Computed values

formula  space group  system  theory  result
AmOCl  No. 129  uniaxial [110] strain of +2.25%, laterally clamped  r2SCAN meta-GGA  magnetic moment per atom 2.00 μB per atom
ordered GeSe0.25S0.75  No. 6  ordered Pm structure with 50% unlike-atom pairs  r²SCAN+rVV10  mass density 3.986 g/cm3; mean nearest-neighbour (NN) spacing 2.429 Å